1. AuRbI$_3$ in C2/m: GGA-PBE net magnetization 0.00 μB/atom
2. AgNdCl$_4$ in I4$_1$/a: r2SCAN meta-GGA E$_{form}$ -1.97 eV atom⁻¹
3. Tl$_3$Th in Pm-3m: r2SCAN meta-GGA calculated density 12.66 g cm⁻³, decomposition energy ΔE$_d$ (compound minus competing phases) -62 meV per atom, D(E$_F$) 0.62 per eV per atom [experiment: density = 13.11 g/cm³ (L12, 298 K, X-ray powder diffraction)]
4. SnAg$_2$BaSe$_4$ in P2/c: r2SCAN meta-GGA theoretical minimum direct band gap 0.94 eV
5. antiperovskite TlSc$_3$C: GGA-PBE net magnetization 0.00 μB/atom
6. NpSi2 in I41/amd: r2SCAN meta-GGA calculated density 8.55 g cm⁻³, decomposition energy ΔE$_d$ (compound minus competing phases) -150 meV per atom, cohesive energy per atom 5.11 eV atom⁻¹, D(E$_F$) 0.69 per eV per atom [experiment: density = 9.03 g/cm³ (tetragonal, C_c (ThSi2 type), calculated from lattice constants, X-ray)]
7. PtIrO4 in Cmmm: r2SCAN meta-GGA (remark: the magnetic order is undecided) net magnetization 0.00 μB/atom
8. NiCuS$_2$ in P4$_2$/mmc: r2SCAN meta-GGA E$_{form}$ -0.36 eV atom⁻¹
9. rock-salt magnesium sulfide in Fm-3m: r2SCAN+rVV10 calculated density 2.68 g cm⁻³, decomposition energy ΔE$_d$ (compound minus competing phases) -846 meV per atom, cohesive energy per atom 4.15 eV atom⁻¹ [experiment: density = 2.68 g/cm³ (cubic, theoretical density), cohesive energy = 4 eV per atom (from formation heats)]
10. LiInGe2P4 in I-4: r2SCAN+rVV10 E$_{form}$ -0.27 eV atom⁻¹
11. NaAlTe2 in Pna21: HSEsol net magnetization 0.00 μB/atom
12. VMnO$_4$ in I4$_1$md: PBE+U theoretical E$_g$ 0.39 eV